Simulation summary

Within transition-state theory on r²SCAN+rVV10 (no better than guessing on published processes), the initial uptake of MoCl5 after the inhibitor butyltrihydroxysilane (100 Pa; a layer with a one-molecule gap in each cell wherever it stays) on bare TiN(100) versus amorphous SiO2 with 4.1 OH per nm² (precursor at 10 Pa) (remark: this method missed its lab check on sticking probabilities; first steps on ideal surfaces, not a film's selectivity; one patch of a glass that a learned potential made; the limits are for a further step that takes 1 s or no time; the slab has a lower form; this approach missed its lab check on selectivity; uptake on SiO2 is rough; uptake on TiN(100) may be too low) is found to have a lower end of the estimated range of log10 of the TiN(100) versus SiO2 uptake-rate ratio at 250 °C of -1.0, a lower end of the estimated range of log10 of the TiN(100) versus SiO2 uptake-rate ratio at 400 °C of -1.2, an upper-bound log10 uptake-rate ratio TiN(100)/SiO2 at 250 °C of 1.8 and an upper-bound log10 uptake-rate ratio TiN(100)/SiO2 at 400 °C of 2.4.